DFT results

| formula | symmetry | method | remark | highest phonon wavenumber at q = 0 (without LO–TO splitting) [cm-1] |
|---|---|---|---|---|
| NiIn2 | #225 | LDA | without LO-TO splitting | 191 |